Calculated properties

Q: What does HSE give for a fluorine-on-selenium substitution in orthorhombic GeSe?
A: The minimum F–Ge interatomic distance in charge state +1 is 2.01 Å, the off-center distance of the F dopant, charge state +1 is 0.80 Å, the minimum F–Ge interatomic distance in charge state -1 is 1.83 Å and the off-center distance of the F dopant, charge state -1 is 1.10 Å.

Q: What does HSE give for interstitial F in alpha-GeTe in R3m?
A: The minimum F–Ge interatomic distance in charge state +1 is 1.90 Å and the minimum F–Ge interatomic distance in charge state -1 is 2.21 Å.